Compound, Case, Functional, Remark, Result
the reaction Ti(C2H5)CpCl2* → TiCpCl2* + C2H5* on Al-terminated γ-TiAl(110), -, RPBE//rev-vdW-DF2, this method puts whole depositions too far uphill; may include the slab's own magnetism, "reaction energy relative to isolated adsorbed species, without coadsorbate interactions -1.00 eV"
monolayer H-MoTe2 on a polar monolayer of α-In2Se3-type Ga2S3, "1×1 on 1×1 cells, the polar layer strained to fit, the polar layer's dipole away from H-MoTe2, which lies on its sixfold side", optB86b-vdW, not checked against measurements, calculated band gap 0.27 eV
attack of HF(aq) that breaks the Si–N bond of SiF3-NHSiH3 (a cluster representing silicon nitride), "associative pathway, 3 additional explicit waters, etchant concentration 1 mol/L", LC-ωPBE-D3(BJ)/SMD//B3LYP-D4, this method missed its lab check, "ΔG(INT3, adduct) vs. separated reactants at 25 °C -49.0 kJ/mol; G(TS4) − G(separated reactants) for Si–N cleavage with H transfer at 25 °C -1.7 kJ/mol; Gibbs free energy of the product complex relative to the separated reactants at 25 °C -61.6 kJ/mol"
rock salt tantalum carbide, tantalum-site antimony, GGA-PBEsol, not checked against measurements, isotropic elastic dipole (positive for lattice expansion) 11.0 eV
amorphous gallium zinc oxide with an atomic Ga:Zn ratio of 1:5, "Zn atom (bonded to 4 O; 3.82 Å from the defect) at an O vacancy (charge +2; the missing O was bonded to 4 Zn; nearest metals Zn at 2.3 Å, Zn at 2.7 Å, Zn at 2.8 Å, Zn at 3.4 Å and Zn at 3.7 Å)", HSE06 on r2SCAN geometries, such values missed their lab check; a learned potential made the glass, ⁶⁷Zn NMR quadrupolar coupling parameter C_Q -27.5 MHz
sodium–palladium neutral-atom pair in isolation, "lowest-energy state found, separate α and β spatial orbitals", scalar-relativistic r2SCAN, -, number of excess majority-spin electrons at a distance of 2.2 Å 1
gas-phase ion-pair formation e⁻ + W(CO)5(NCMe) → W(CO)5⁻ + MeCN⁺ + e⁻, NCMe: acetonitrile, ωB97M-V//ωB97X-D3(BJ), not checked against measurements, "E_th (thermochemical, 0 K) 11.25 eV"
alpha-aluminum oxide, "aluminum-site molybdenum, charge +3, atom: Mo with 6 O at 1.83 to 1.99 Å, part of the defect", r2SCAN ΔSCF, "such values missed their lab check, which had only other elements", Mo 3d initial-state CLS vs. Mo_i (q = 0) 11.01 eV